First-principles data

cubic Y2O3, Si_Y, charge +1, on the Y site with 6 O at 2.25 to 2.33 Å, atom: O with 1 Si at 1.69 Å and 3 Y at 2.44 to 2.50 Å, 1.7 Å from the defect by r²SCAN ΔSCF (remark: such values missed their lab check) -> ΔBE(O 1s) vs. defect-free bulk 1.43 eV, initial-state term of ΔEB(O 1s) (defective minus perfect crystal) 1.02 eV, final-state contribution to the O 1s core-level shift relative to the perfect crystal 0.41 eV